DFT results

| Crystal | Symmetry | System | Method | Result |
|---|---|---|---|---|
| scandium orthoaluminate (ScAlO3) | Cm, no. 8 | ε = -2.4% along [100], all other strain components zero | DFT (PBEsol) | E_strained − E_unstrained 3.929 meV/atom; longitudinal stress in uniaxial tension (+) or compression (−) -4.836 GPa |
| NaRb3H4 | Pmmm | +1% uniaxial strain along [010], other dimensions held | CHGNet 0.3.0 (machine-learned potential) | E_strained − E_unstrained 0.218 meV/atom; longitudinal stress in uniaxial tension (+) or compression (−) 0.279 GPa |
| Al2Ti4CN | P-3m1, no. 164 | +2.25% biaxial (0001) strain at constant perpendicular cell length | PET-OMat-S (machine-learned potential) | E_strained − E_unstrained 13.98 meV/atom; mean in-plane stress σ_∥ (positive = tensile) 6.991 GPa |
| In2TeSe | - | free-standing 2D crystal, both in-plane lattice constants changed by +3% | DFT (PBEsol) | E_strained − E_unstrained 11.80 meV/atom; avg. in-plane σ_2D (tension > 0) 1.614 N/m |
| MgMn6Ga3As3 | P-6m2 | +2.4% biaxial strain in the (0001) plane, other dimensions held | PET-OMat-S (machine-learned potential) | E_strained − E_unstrained 14.00 meV/atom; mean in-plane stress σ_∥ (positive = tensile) 5.879 GPa |
| Pb2SSe | P4/mmm | -1.2% biaxial strain in the (001) plane | SCAN | E_strained − E_unstrained 4.132 meV/atom; mean in-plane stress σ_∥ (positive = tensile) -1.880 GPa |
| Cd4YPO4 | P4/mmm, no. 123 | under biaxial strain of +0.8% in the (001) plane | DFT-LDA | E_strained − E_unstrained 1.566 meV/atom; mean in-plane stress σ_∥ (positive = tensile) 1.951 GPa |
| lanthanum lutetium oxide (LaLuO3) | P3m1, no. 156 | ε = +1.6% along [0001], all other strain components zero | SevenNet-l3i5+D3(BJ) (machine-learned potential) | E_strained − E_unstrained 1.691 meV/atom; longitudinal stress in uniaxial tension (+) or compression (−) 2.309 GPa |